First-principles data

| Compound | Space group | Functional | Remark | Energy of formation [eV per atom] |
|---|---|---|---|---|
| Ti₂VAlC₂ | P6₃mc | HSE06 | - | -0.86 |
| MgY₄Se₇ | Cm | LDA | - | -1.81 |
| CsGaPH | P3m1 | PET-MAD-S 1.6 (machine-learned potential) | - | -0.45 |
| Rb₃CdH₅ | I4/mcm | MACE-MPA-0 (machine-learned potential) | - | -0.23 |
| NbSbS | Immm | PET-MAD-S 1.6 (machine-learned potential) | - | -0.54 |
| Na₂InGaTe₄ | I4̄2m | HSE06 | - | -0.68 |
| BaCdAu2Ga | I-4m2 | PET-OMat-S (machine-learned potential) | - | -0.52 |
| Nb₄B₂SnP | P6̄m2 | WC | - | -0.71 |
| Re₉C₂N | P6̄2m | r2SCAN+rVV10 | doubtful: it includes the strain energy of another functional's geometry | -0.10 |
| WSi2C3 | P3m1 | optB88-vdW | - | 0.08 |
| ZrZnAl₂ | P4/mmm | r2SCAN | - | -0.52 |
| CaMgBiCl | R-3m | PBEsol+D3 | - | -1.37 |
| Ga₆N₃PAs₂ | P31m | r2SCAN+D3(BJ)+SOC | - | -0.22 |
| ScHf₅ | P6̄2m | AM05 | doubtful: it includes the strain energy of another functional's geometry | 0.00 |
| hexagonal ZrO | P-62m | MACE-MPA-0 (machine-learned potential) | - | -2.46 |
| BeMg2ZnSeTe3 | Amm2 | LDA | doubtful: it includes the strain energy of another functional's geometry | -0.64 |